First-principles data

SiO2(101) (α-cristobalite, single SiOH: 4.9 nm⁻²), C atom (in C3H7O2Si; bonded to H and 2 O) of the adsorbed product of the step O-SiMe2(NMe2)* + HCOOH → O-SiMe2(O2CH)* + HNMe2 (earlier: SiMe2(NMe2)2 binds at O-H and loses NMe2 as HNMe2), areal coverage of 0.61 per square nanometer by r2SCAN on r2SCAN+rVV10 geometries (remark: the product may have lower forms) → Bader charge of C (ground state) 1.68 e